Computed values

Task: estimate the PBEsol result for a neutral Y vacancy (next to 1 Bi, 7 Mg and 6 Y) in Mg5Y6Bi [Immm] (24-atom cell, from the pure elements).
Answer: formation energy E_f 1.5 eV

Q: What does r2SCAN give for a neutral copper-site vacancy (V_Cu) (site 3 of 3) in TiCu7Al5 [#5] (26-site supercell)?
A: The density of states within about 0.4 eV of the Fermi energy is 0.371 states/eV per atom.

Task: estimate the r2SCAN result for a neutral molybdenum-on-tungsten antisite defect (Mo_W) (site 1 of 3) in TaW3MoN5 [#156] (40-site supercell).
Answer: mean outward NN displacement Δr around the defect 0.022 angstrom and largest displacement of a host atom 0.025 angstrom

Task: estimate the PBEsol result for a Sc2O(101) slab [#141] (11.9 Å thick layer).
Answer: surface energy σ 1.7 J/m^2

Task: estimate the HSE06 result for V6Nb [#148].
Answer: density of states within about 0.4 eV of the Fermi energy 1.068 states/eV per atom

Task: estimate the BEEF-vdW result for palladium on the copper site (Pd_Cu) (site 3 of 3) in Sr2Cu4Ga3Sn [#115] (25% Pd substitution).
Answer: density of states within about 0.4 eV of the Fermi energy 0.473 states/eV per atom

Task: estimate the LDA result for an Ag5Zn2Ga4(110) slab [#12] (9.0 Å thick layer).
Answer: workfunction 4.3 eV

Task: estimate the MS-PBEl result for oxygen on the nitrogen site (O_N) in Hf4MoC3N2 [#166] (1 out of 6).
Answer: density of states within about 0.4 eV of the Fermi energy 0.255 states/eV per atom

Task: estimate the LDA result for tin on the bismuth site (Sn_Bi) in Na2AuBi [#63] (1 out of 8) (remark: doubtful).
Answer: total magnetic moment per cell 0.404 μB and maximum atom-resolved spin moment 0.114 μB

Q: What does SevenNet-l3i5 (machine-learned potential) give for indium on the aluminum site (In_Al) in ZnAl2Te4 [#111] (1 out of 8)?
A: The substitutional energy is 0.4 eV.

Q: What does HSE06 give for Li2SnGeS4 [#8]?
A: The theoretical largest gap near E_F is 2.679 eV and the theoretical highest occupied to lowest unoccupied eigenvalue gap is 2.679 eV.

Task: estimate the HSE06 result for silicon on the gallium site (Si_Ga) (site 2 of 3) in La2CuGa4Al3 [#21] (1 out of 12).
Answer: density of states within about 0.4 eV of the Fermi energy 0.251 states/eV per atom

Q: What does PBEsol give for Cu2Al2S3Te [#5] (remark: doubtful)?
A: The static k value is 10.

Task: estimate the PET-OMat-S (machine-learned potential) result for Ti substituting for Ta in TaMo3 [P4/nmm] (1 in 8).
Answer: substitutional energy -0.1 eV

Task: estimate the HSE12s+SOC result for a perovskite LuGaO3(001) slab [#62] (10.3 Å thick layer).
Answer: electron affinity 2.9 eV

Q: What does r2SCAN give for a neutral Ca vacancy in Ca2Zn4GeSi3 [P-4m2] (30-atom cell)?
A: The mean outward NN displacement Δr around the defect is -0.029 angstrom and the largest displacement of a host atom is 0.080 angstrom.